Simulation summary

compound; symmetry; method; remark; result
Na2Cu2PuSe4; No. 12; r2SCAN; -; barycentre of the filled part of the Se 4p band referenced to the Fermi energy -2.97 eV
Pd2Si3; No. 194; r2SCAN; -; "average partial charge on palladium by Bader partitioning -0.86 e; average partial charge on silicon by Bader partitioning 0.57 e"
Pd4Al3; No. 148; r2SCAN; elastically unstable; "elastic constant C11 260 GPa; elastic constant C12 146 GPa; elastic constant C13 112 GPa; elastic constant C33 284 GPa; elastic constant C44 26.8 GPa; elastic constant C14 -22.5 GPa"
BaMo(BO3)2; No. 2; r2SCAN+U; -; average on-site plus induced spin moment μs per Mo 2 μB
Na4Ce3MnSe8; R-3m; r2SCAN+rVV10; -; "partial DOS of Ce 5d states at EF per eV and Ce atom 0.009; partial DOS of Ce 4f states at EF per eV and Ce atom 4.66; partial DOS of Mn 3d states at EF per eV and Mn atom 0.005; partial DOS of Se 4p states at EF per eV and Se atom 0.006"
Li2PbF6; P-31m; r2SCAN; -; r2SCAN Eg w/o SOC 3.91 eV
Y8Ir; No. 189; r2SCAN; -; "Y 4d PDOS per atom integrated over occupied states 2.0; barycentre of the filled part of the Y 4d band referenced to the Fermi energy -1.08 eV; Ir 5d PDOS per atom integrated over occupied states 8.2; barycentre of the filled part of the Ir 5d band referenced to the Fermi energy -2.58 eV"
Sc3GeN; No. 63; r2SCAN; -; formation energy from the elements -1.30 eV atom⁻¹
ScMg2In; No. 123; r2SCAN; -; "shortest Mg–Mg bond length 3.09 Å; shortest Sc–In distance 3.09 Å"
Y2Rh3PdGa4; No. 115; r2SCAN; -; "partial DOS of Y 4d states at EF per eV and Y atom 0.68; partial DOS of Rh 4d states at EF per eV and Rh atom 0.44; partial DOS of Pd 4d states at EF per eV and Pd atom 0.13; partial DOS of Ga 4s states at EF per eV and Ga atom 0.048; partial DOS of Ga 4p states at EF per eV and Ga atom 0.41"
HfPdPt6; No. 123; r2SCAN; -; "mean Bader atomic volume of hafnium 11.1 Å^3; mean Bader atomic volume of palladium 13.9 Å^3; mean Bader atomic volume of platinum 16.7 Å^3"
Am4O3Br4; No. 25; r2SCAN+rVV10; -; "Br 4p PDOS per atom integrated over occupied states 5.2; barycentre of the filled part of the Br 4p band referenced to the Fermi energy -4.16 eV"
RbMgAlF6; No. 74; r2SCAN; -; "abs(CQ) for Mg 5.29 MHz; highest ν_NQR(Mg) 1.56 MHz; electric field gradient Vzz at Al 1.45 ×10²¹ V/m²; EFG asymmetry parameter η at the Al site 0.02; abs(CQ) for Al 5.15 MHz; highest ν_NQR(Al) 1.55 MHz"
AgAuS; No. 11; r2SCAN+rVV10; -; elastic constant C46 -3.2 GPa
Ba5LaO6; No. 12; r2SCAN; -; "ε2 at 0.5 eV excluding the intraband (Drude) term 6.1; ε2 at 0.75 eV excluding the intraband (Drude) term 1.2; ε2 at 1 eV excluding the intraband (Drude) term 0.44; ε2 at 1.25 eV excluding the intraband (Drude) term 0.25; ε2 at 1.5 eV excluding the intraband (Drude) term 0.19; ε2 at 2 eV excluding the intraband (Drude) term 0.11"
Eu7H12Br2; P-6; r2SCAN shifted to the HSE06 gap; -; "refractive index in the long-wavelength limit 2.30; optical permittivity ε_opt 5.31; index of refraction at 589 nm 2.70; long-wavelength birefringence 0.035; birefringence at a wavelength of 589 nm 0.060; photon energy hν at the 1 per micron onset of direct absorption 2.40 eV"